Calculated properties

Compound  Space group  Case  Method  Remark  Result
SrCaPd  Pnma  interstitial H  r²SCAN  -  single-atom hydrogen binding energy in the host 0.58 eV; relaxation volume of one H interstitial 0.6 Å³; net cell magnetic moment change ΔM for one added H atom 0.00 μB
CaCu5-type YCo5  -  hydrogen interstitial  r²SCAN  -  single-atom hydrogen binding energy in the host 0.42 eV; relaxation volume of one H interstitial 3.9 Å³; net cell magnetic moment change ΔM for one added H atom 0.07 μB; decrease in total magnetic moment on adding one H atom -0.07 μB
BaSrBi6  P4/mmm  interstitial H  r2SCAN+rVV10  in a cell of 8 atoms  single-atom hydrogen binding energy in the host -0.62 eV; relaxation volume of one H interstitial 6.4 Å³
NiP2  Pnnm  interstitial H  OFR2  in a cell of 12 atoms  single-atom hydrogen binding energy in the host -0.98 eV; relaxation volume of one H interstitial 6.0 Å³
barium disilicate (BaSi2O5)  P21/c, no. 14  hydrogen interstitial  r²SCAN  -  single-atom hydrogen binding energy in the host -2.33 eV; relaxation volume of one H interstitial 2.2 Å³; net cell magnetic moment change ΔM for one added H atom 1 μB
Sc3SbTe3  P2/m, no. 10  hydrogen interstitial  r2SCAN+rVV10  -  single-atom hydrogen binding energy in the host -0.50 eV; relaxation volume of one H interstitial 7.1 Å³; net cell magnetic moment change ΔM for one added H atom 0.00 μB
Mn2Co3Ge  P-3m1, no. 164  hydrogen interstitial  r²SCAN  -  single-atom hydrogen binding energy in the host 0.00 eV; relaxation volume of one H interstitial 3.9 Å³; net cell magnetic moment change ΔM for one added H atom 1 μB; decrease in total magnetic moment on adding one H atom -1.00 μB
HfBeSi  P63/mmc, no. 194  hydrogen interstitial  r²SCAN  -  single-atom hydrogen binding energy in the host -0.59 eV; relaxation volume of one H interstitial 1.0 Å³; net cell magnetic moment change ΔM for one added H atom 0.00 μB
Sm2AlCrO6  P21/c, no. 14  hydrogen interstitial  r2SCAN+U  4f moments left out  single-atom hydrogen binding energy in the host -2.77 eV; relaxation volume of one H interstitial 10.6 Å³; net cell magnetic moment change ΔM for one added H atom 1 μB
Zr2Ti2N3  C2/m, no. 12  hydrogen interstitial  r²SCAN  -  single-atom hydrogen binding energy in the host 0.55 eV; relaxation volume of one H interstitial 0.8 Å³; net cell magnetic moment change ΔM for one added H atom 0.00 μB
Fe5Al3  Cmmm, no. 65  hydrogen interstitial  r²SCAN  in a cell of 16 atoms  single-atom hydrogen binding energy in the host -0.37 eV; relaxation volume of one H interstitial 1.4 Å³
Ti9N10  P-4, no. 81  hydrogen interstitial  r²SCAN  -  single-atom hydrogen binding energy in the host 0.94 eV; relaxation volume of one H interstitial -0.5 Å³; net cell magnetic moment change ΔM for one added H atom 0.00 μB
ZrZn3  P63/mmc, no. 194  hydrogen interstitial  r²SCAN  -  single-atom hydrogen binding energy in the host -0.09 eV; relaxation volume of one H interstitial 1.4 Å³; net cell magnetic moment change ΔM for one added H atom 0.00 μB
Tc9Al8Ge10  Pmm2  interstitial H  r²SCAN  -  single-atom hydrogen binding energy in the host -1.06 eV; relaxation volume of one H interstitial 3.5 Å³; net cell magnetic moment change ΔM for one added H atom 0.00 μB
Zr2Ti19Al39  Pmm2, no. 25  hydrogen interstitial  r²SCAN  -  single-atom hydrogen binding energy in the host 0.10 eV; relaxation volume of one H interstitial 1.2 Å³; net cell magnetic moment change ΔM for one added H atom 0.00 μB
Li2La2Ge3  Cmcm, no. 63  hydrogen interstitial  r²SCAN  -  single-atom hydrogen binding energy in the host -0.14 eV; relaxation volume of one H interstitial 4.8 Å³; net cell magnetic moment change ΔM for one added H atom 0.00 μB
FeSi2  Cmce  interstitial H  r²SCAN  may include the filling of a band  single-atom hydrogen binding energy in the host -0.80 eV
rhenium triboride (ReB3)  P-3m1, no. 164  hydrogen interstitial  r²SCAN  -  single-atom hydrogen binding energy in the host -1.40 eV; relaxation volume of one H interstitial 3.0 Å³; net cell magnetic moment change ΔM for one added H atom 0.00 μB
B2 NiGa  Pm-3m, no. 221  hydrogen interstitial  r²SCAN  -  single-atom hydrogen binding energy in the host -1.04 eV; relaxation volume of one H interstitial 4.0 Å³; net cell magnetic moment change ΔM for one added H atom 0.00 μB
BeAl2SnAs4  I-42m, no. 121  hydrogen interstitial  r2SCAN+rVV10  may include the filling of a band  single-atom hydrogen binding energy in the host -1.62 eV
Si2B2O7  P21/c  interstitial H  r²SCAN  -  single-atom hydrogen binding energy in the host -3.02 eV; relaxation volume of one H interstitial 7.7 Å³; net cell magnetic moment change ΔM for one added H atom 1 μB
Y5Pd2Cu2  I4/mmm, no. 139  hydrogen interstitial  r²SCAN  in a cell of 18 atoms  single-atom hydrogen binding energy in the host 1.15 eV; relaxation volume of one H interstitial 1.7 Å³
NbOsIrZn  F-43m, no. 216  hydrogen interstitial  r²SCAN  -  single-atom hydrogen binding energy in the host -1.13 eV; relaxation volume of one H interstitial 3.9 Å³; net cell magnetic moment change ΔM for one added H atom 0.50 μB
PdInSb  P42/mmc, no. 131  hydrogen interstitial  r²SCAN  -  single-atom hydrogen binding energy in the host -0.73 eV; relaxation volume of one H interstitial 6.3 Å³; net cell magnetic moment change ΔM for one added H atom 0.00 μB